crystal, symmetry, case, theory, remark, result
4H-SiC, #186, "Ni_i, net spin 2 μB at charge +2 and 1 μB at charge +1, in a metastable form at charge +1", hybrid DFT (HSE06), such energies were too low in their lab check, "photon energy of vertical emission on electron capture at charge +2, if radiative 2.13 eV; vertical photoionization energy for hole emission from charge state +2 1.01 eV"
H-terminated Ge(110), -, "reaction Si3H8(g) + H* → Si2H5* + SiH4(g) (exchange with a surface group; the molecule's Si atom gives one of its own H atoms to the leaving group, and takes the surface's) at a surface Ge atom, 1.36 nm² cell", ωB97M-V//r2SCAN+rVV10 with a CCSD(T) cluster correction, not checked against measurements, energy barrier measured from the adsorbed state 1.83 eV; ETS − E(separated reactants) 1.39 eV; reverse barrier from the adsorbed products 2.17 eV; overall energy barrier including desorption (largest rise from any state to a later one) 1.83 eV